First-principles data

According to r2SCAN+rVV10, the band of the O-H stretch of weakly hydrogen-bonded OH bonded to Si (the higher in wavenumber of 2 such; 2 modes per cell) at the reacting site before the step O-H* + Si(nPr)Cl3 → O-SiCl3* + C3H8 on α-cristobalite SiO2(101) with a single-silanol density of 4.9 nm⁻² (in-plane cell area of 1.6 nm²) has a mean bond length ⟨r⟩ of the stretching bonds of 0.964 Å, a longitudinal Cartesian force constant between the bonded atoms of 48.9 eV/Å² and a H···O hydrogen-bond length of 2.55 Å.